According to HSE06 (partly with r2SCAN force constants) + T-matrix and Boltzmann transport, Si-site Mg in 3C-silicon carbide (charge -2, defect conc. 1E20 cm-3, w/o free-carrier scattering) (remark: the same calculation in r2SCAN missed its lab check on dopants that give free carriers; the defect's scattering is probably a little low; may not be converged in the phonon mesh) has a lattice thermal conductivity at 200 K of 580 W/(m K), a lattice thermal conductivity at 400 K of 258 W/(m K) and a lattice thermal conductivity at 600 K of 171 W/(m K).
At the HSE06 (partly with r2SCAN force constants) + T-matrix and Boltzmann transport level, Al-site Sb in sapphire (alumina) (charge state -2, off-center Sb, free-carrier scattering neglected, defect concentration 1×10²⁰ cm⁻³, directionally averaged) (remark: the same calculation in r2SCAN missed its lab check on dopants that give free carriers; the defect's scattering is probably a little low; may not be converged in the phonon mesh; the change in the bonds probably reaches beyond the atoms calculated) shows a lattice thermal conductivity at 200 K of 33.8 W/(m K), a lattice thermal conductivity at 400 K of 17.6 W/(m K) and a lattice thermal conductivity at 600 K of 12.7 W/(m K).
According to r2SCAN + T-matrix and Boltzmann transport, Si-site Ca in zinc-blende Ge0.5Si0.5 (ordered configuration, 1×10²⁰ cm⁻³ neutral defects, Ca displaced from the lattice site on relaxation) (remark: this method missed its lab check; rough, as its electronic state depends on the k-points; the real, disordered material conducts heat much less well; rough, as an atom is too loosely held to be harmonic; sensitive to a small gap between the defect's levels) has a lattice thermal conductivity at 200 K of 38.0 W/(m K), a lattice thermal conductivity at 400 K of 23.6 W/(m K) and a lattice thermal conductivity at 600 K of 18.6 W/(m K).
At the PBEsol (partly with r2SCAN force constants) + T-matrix and Boltzmann transport level, Ti on a lattice site in diamond cubic silicon (neutral charge state, defect density 1×10²⁰ cm⁻³) (remark: the same calculation in r2SCAN missed its lab check; from a small supercell, whose images affect the defect strongly) shows a lattice thermal conductivity at 200 K of 80.0 W/(m K), a lattice thermal conductivity at 400 K of 44.8 W/(m K) and a lattice thermal conductivity at 600 K of 31.8 W/(m K).
According to r2SCAN + T-matrix and Boltzmann transport, Mg on In's site in bixbyite In2O3 in Ia-3 (C2-symmetric In site, charge +1, no free-carrier scattering, 1e20 defects/cm³) (remark: this method missed its lab check on dopants that give free carriers; the defect's scattering is probably a little low) has a lattice thermal conductivity at 200 K of 18.1 W/(m K), a lattice thermal conductivity at 400 K of 8.63 W/(m K) and a lattice thermal conductivity at 600 K of 5.91 W/(m K).
At the r2SCAN + T-matrix and Boltzmann transport level, O-site N in β-gallium oxide in C2/m (3-fold O site (bonded to 2 tetrahedral Ga), q = +1, off-site N, without phonon–carrier scattering, defect density 1e20 cm⁻³, orientational average) (remark: this method missed its lab check on dopants that give free carriers; the defect's scattering is probably a little low) shows a lattice thermal conductivity at 200 K of 26.8 W/(m K), a lattice thermal conductivity at 400 K of 12.3 W/(m K) and a lattice thermal conductivity at 600 K of 8.15 W/(m K).
According to PBEsol (partly with r2SCAN force constants) + T-matrix and Boltzmann transport, N-site As in wurtzite aluminum nitride in P63mc (direction-averaged, at a neutral defect density of 1e20 cm^-3) (remark: the same calculation in r2SCAN missed its lab check) has a lattice thermal conductivity at 200 K of 165 W/(m K), a lattice thermal conductivity at 400 K of 95.8 W/(m K) and a lattice thermal conductivity at 600 K of 69.5 W/(m K).
At the PBEsol (partly with r2SCAN force constants) + T-matrix and Boltzmann transport level, an interstitial W atom in diamond (carbon) (neutral charge state, defect density 1×10²⁰ cm⁻³) (remark: the same calculation in r2SCAN missed its lab check; from a small supercell, whose images affect the defect strongly) shows a lattice thermal conductivity at 200 K of 418 W/(m K), a lattice thermal conductivity at 400 K of 333 W/(m K) and a lattice thermal conductivity at 600 K of 314 W/(m K).